When F<sub>O</sub> in θ-alumina (C2/m, #12) (charge 0, spin 1/2, on the O site with 3 Al at a mean 1.79 Å, about Cs symmetry, nucleus: Al with 6 O at 1.84 to 2.01 Å, 3.23 Å from the atom with the most spin, mean of 2 alike) is calculated with DD-PBE0 on HSE06 geometries (remark: this charge is never the stable one; the isotropic part lacks core polarization), the isotropic ²⁷Al HFCC is 26.6 MHz and the b(²⁷Al) = (A<sub>∥</sub> − A<sub>iso</sub>)/2 is 1.40 MHz. When N<sub>Al</sub> in wurtzite aluminum nitride (P6<sub>3</sub>mc, #186) (charge +3, spin 1/2, about Cs symmetry, nucleus: Al with 4 N at 1.87 to 1.91 Å, 1.91 Å from the atom with the most spin) is calculated with hybrid DFT (HSE06) (remark: the isotropic part lacks core polarization), the isotropic ²⁷Al HFCC is -24.9 MHz and the b(²⁷Al) = (A<sub>∥</sub> − A<sub>iso</sub>)/2 is 1.48 MHz.